First-principles data

- Ca4AlP (P2/c): DFT-r2SCAN mean Ca Bader volume 18.7 Å³, mean Al Bader volume 74.5 Å³, mean P Bader volume 51.7 Å³
- InNb2S4 (Imm2): DFT-r2SCAN spectral reflectance R(λ) at 450 nm 42 %, spectral reflectance R(λ) at 550 nm 36 %, spectral reflectance R(λ) at 633 nm 33 %, spectral reflectance R(λ) at 650 nm 32 %
- MnFeTe2 (P-4m2): r2SCAN+rVV10 splitting between the top valence band and the next same-spin band 0.01 eV
- Ca2FeMoO6 (P2_1/c): r2SCAN+U average partial charge on calcium by Bader partitioning 1.61 e, average partial charge on iron by Bader partitioning 1.53 e, average partial charge on molybdenum by Bader partitioning 2.87 e, average partial charge on oxygen by Bader partitioning -1.27 e
- Rb5Te2Br2 (Cmce): r2SCAN+rVV10 mean Rb Bader volume 30.3 Å³, mean Te Bader volume 56.8 Å³, mean Br Bader volume 50.1 Å³
- YTi2Al20 (Fd-3m): DFT-r2SCAN main component Vzz of the EFG tensor at Y 0.00 ×10²¹ V/m², main component Vzz of the EFG tensor at Ti -3.14 ×10²¹ V/m², EFG asymmetry (Ti) 0.00, absolute value of the nuclear quadrupole coupling constant of titanium 18.7 MHz, frequency of the uppermost Ti NQR line 4.02 MHz
- TiVCP (P-6m2): DFT-r2SCAN real relative permittivity (n² − k²) at 633 nm 0.55, imaginary part of the relative permittivity at 633 nm 23
- Fe3Ge (Fm-3m): DFT-r2SCAN average partial charge on iron by Bader partitioning 0.11 e, average partial charge on germanium by Bader partitioning -0.33 e
- Ti2TaSe6 (C2/m): r2SCAN+rVV10 bulk modulus B 38 GPa
- Nb3WTe7Se (R3m): r2SCAN+rVV10 formation energy per atom -0.5 eV/atom
- LaPuCd2Sb2O2 (P4mm): DFT-r2SCAN average partial charge on lanthanum by Bader partitioning 1.99 e, average partial charge on plutonium by Bader partitioning 1.96 e, average partial charge on cadmium by Bader partitioning 0.30 e, average partial charge on antimony by Bader partitioning -0.91 e, average partial charge on oxygen by Bader partitioning -1.36 e
- Au2GeP2 (C2/m): DFT-r2SCAN elastic constant C46 -11.8 GPa
- BaNb2F12 (P1): DFT-r2SCAN bulk modulus B 19 GPa
- Y3RuRh2 (Cmmm): DFT-r2SCAN absorptive part of the interband relative permittivity at 0.5 eV 60, absorptive part of the interband relative permittivity at 0.75 eV 45, absorptive part of the interband relative permittivity at 1 eV 32, absorptive part of the interband relative permittivity at 1.25 eV 21, absorptive part of the interband relative permittivity at 1.5 eV 15, absorptive part of the interband relative permittivity at 2 eV 10
- Ba3LuB9O18 (P6_3/m): DFT-r2SCAN ΔE_hull 3 meV atom⁻¹, cohesive energy per atom 6.72 eV/atom, mass per unit volume 4.30 g/cm³
- Ba6Ca7 (R-3m): DFT-r2SCAN (remark: metallic, and in good metals electrons carry most of the heat) ratio of bulk modulus to shear modulus 1.62, longitudinal wave speed cL 3.02 km s⁻¹, vt 1.76 km s⁻¹, average speed of sound 1.95 km s⁻¹, Debye temperature TD 152 K, minimum lattice thermal conductivity 0.25 W/m·K
- BaRhPtIn2 (P4/nmm): DFT-r2SCAN occupation n_5s per In atom 1.3, occupied In 5s band centre relative to EF -5.61 eV, occupation n_5p per In atom 2.1, occupied In 5p band centre relative to EF -2.79 eV
- SrTiSi3O9 (P-6c2): DFT-r2SCAN absolute value of the nuclear quadrupole coupling constant of titanium 0.527 MHz, frequency of the uppermost Ti NQR line 0.113 MHz, main component Vzz of the EFG tensor at Si 2.59 ×10²¹ V/m², EFG asymmetry (Si) 0.64
- C20H40CuN6O6 (P-1): r2SCAN+rVV10 net magnetization 0.021 T
- Cu2P8Se3Br2 (Pbcm): DFT-r2SCAN r2SCAN Eg w/o SOC 1.44 eV
- LaRhPt (Imma): DFT-r2SCAN dNN(Pt–Pt) 2.72 angstrom, nearest-neighbour bond length d(Rh–Pt) 2.73 angstrom, nearest-neighbour bond length d(La–Rh) 3.20 angstrom
- Mg4Ni5Bi4 (R3m): DFT-r2SCAN volume per atom 19 Å^3/atom
- Li5SiP3 (Cc): r2SCAN shifted to the HSE06 gap calculated optical absorption onset relative to Eg 0.13 eV, direct absorption onset at α = 10 μm⁻¹ 2.57 eV, direct optical absorption coefficient α at λ = 589 nm 0.85 per μm, theoretical maximum power conversion efficiency of a 0.5 μm thick solar cell from direct absorption 18.2 %
- BiPtSbO6 (P-31c): r2SCAN shifted to the HSE06 gap static refractive index n(0) 2.33, electronic part of the relative permittivity (εel) 5.44, 589 nm refractive index 2.45, static electronic birefringence 0.079, Δn at 589 nm 0.083, νd 14
- SbPO2F6 (P-1): r2SCAN+rVV10 main component Vzz of the EFG tensor at Sb -6.99 ×10²¹ V/m², EFG asymmetry (Sb) 0.71, absolute value of the nuclear quadrupole coupling constant of antimony 91.8 MHz, frequency of the uppermost Sb NQR line 25.5 MHz, main component Vzz of the EFG tensor at P -4.27 ×10²¹ V/m², EFG asymmetry (P) 0.90
- Ag3Cr(NH3)6(CN)6·2H2O (P-1): r2SCAN+rVV10 volume per atom 10 Å^3/atom
- KAu4In2 (I4/mcm): DFT-r2SCAN wavelength of the dip in R(λ) 640 nm, reflectance at the dip minimum 51 %
- KNa2PuI6 (R3): r2SCAN+U net magnetization 0.14 T
- CuCo3(PO4)4 (Pm): r2SCAN+U ratio of bulk modulus to shear modulus 1.22, longitudinal wave speed cL 5.12 km s⁻¹, vt 3.20 km s⁻¹, average speed of sound 3.53 km s⁻¹, Debye temperature TD 467 K, minimum lattice thermal conductivity 1.3 W/m·K
- Ag2IBr (I-42d): r2SCAN+rVV10 density of states effective mass for electrons 0.22 m_e, effective conduction band density of states (300 K) 2.5e+18 per cm³, energy separation between the two lowest conduction bands 2.48 eV, hole mass 1.1 m_e, valence band DOS mass 2.4 m_e, effective DOS Nv (T = 300 K) 9.1e+19 per cm³
- CoVO3 (P-1): r2SCAN+U effective electron mass along a direction 13° from [010] 5.0 m_e, effective mass mn* for electrons 18° away from [10−1] 12 m_e, effective mass mn* for electrons 20° away from [1−11] 28 m_e
- beta-silver metavanadate (C2/m): DFT-r2SCAN nearest-neighbour bond length d(V–O) 1.62 angstrom, nearest-neighbour bond length d(Ag–O) 2.21 angstrom